First-principles data

| crystal | space group | case | method | remark | highest zone-center phonon [cm-1] |
|---|---|---|---|---|---|
| trisodium vanadate (Na3VO4) | #121 | ε_biax = +2.4% in the (001) plane, all other strains zero | DFT (PBEsol) | without LO-TO splitting | 808 |